First-principles data

one Re atom on suspended single-layer 1H-WS2 with one O substituting for S on the upper side was studied in r2SCAN+rVV10 (remark: not checked against measurements; assumes that the spin changes freely; a lower state that displaces an atom of the sheet isn't counted), where its ΔE‡ for passage through the sheet from the most stable site equals 3.50 eV.
Within RPBE ΔSCF on r2SCAN+rVV10 geometries, a C atom (bonded to O and Cr; one of 3 alike) of intact adsorbed Cr(CO)6 on pristine molybdenum (110) substrate (surface coverage 0.89 nm⁻²) (remark: its lab check passed, but had no case like this) is found to have a C 1s binding energy (referenced to the Fermi level, calibrated to one measured line) of 285.94 eV.
Within HSE06 on r2SCAN+rVV10 geometries, wurtzite-structure AlN containing 8.33 at.% calcium and 8.33 at.% zirconium relative to total cations (biaxially strained (+2%) (0001) film, single Al40Ca4Zr4N48 SQS, coherent polarization reversal through the layered hexagonal phase) is found to have a theoretical bandgap (at the transition state) of 2.63 eV.
Within r²SCAN, indium(III) arsenide [F-43m, #216] (relaxed [100] tensile loading at a fixed hydrostatic pressure of 4 GPa, with the pressurized crystal as the stress and strain reference) is found to have a true tensile stress at 15% strain of 9.92 GPa, a true tensile stress at 17.5% strain of 11.7 GPa and a true tensile stress at 20% strain of 13.4 GPa.
Within r2SCAN-D4/SMD//B3LYP-D4, the cleavage of the Al–N bond by HCl in water for the Al(NH2)2(NH3)-NHAl(NH2)2(NH3) cluster model of AlN (3 additional explicit water molecules, 1 M preassociated etchant, direct pathway without adduct formation) (remark: this method missed its lab check; the change with temperature is unreliable; the metal has fewer neighbors than in many solids, so may react far more easily than its film; the metal may hold too few waters; ωB97M-V's barriers on metals are below measured ones; forms with a further bridge, which can be much lower, were left out) is found to have a log10(k_Eyring/s⁻¹) per bond at 80 °C with 1 mol/L pre-associated etchant of -2.4.
Within ωB97X-D3(BJ), the vapor-phase conversion of SiH2I2 and SnCl4 into SiHClI2 and SnHCl3 by exchange of ligands is found to have a length of the reacting Si–H bond in the first reactant of 1.48 Å, a MBO of the reacting Si–H bond in reactant 1 of 0.94, a Hirshfeld charge of Si in the first reactant of 0.24 e, a length of the reacting Sn–Cl bond in the second reactant of 2.28 Å, a Mayer bond index for the Sn-Cl bond that reacts in the second reactant of 1.04 and a Hirshfeld charge on Sn in the second reactant of 0.56 e.
Within r2SCAN molecular dynamics, one impact of a neutral 25 eV F atom on Si(100)-(2×1):Cl with one Cl per dimer Si atom (normal incidence at 0 K, aimed 0.1 Å off the highest Si, the path missing an Cl 1.9 Å above the top by 0.75 Å and a top-level Si by 0.10 Å) (remark: not checked against measurements; one trajectory, not a mean) is found to have a relaxed F depth below the highest host atom (negative above), for the F that stays of -1.4 Å, a number of slab bonds broken and not re-formed between the remaining atoms after relaxation of 2 and a number of new bonds in the slab between the atoms that remain, after relaxing of 2.
An ordered monolayer of the aminosilane C15H36N2Si (O-H* + R-SiMe2(NMe2) → O-SiMe2R* + HNMe2, R = 11-aminoundecyl) on α-Al2O3(0001) (hydroxylated, 15.3 μ-OH/nm²) (packing density 2.56 molecules/nm², 2 per supercell) was studied in rev-vdW-DF2, where its no. of gauche bonds in tails equals 0 per cell, its mean number of adsorbate–substrate bonds equals 1 per molecule and its average length of the bonds between the molecule's silicon and surface oxygen equals 1.68 Å.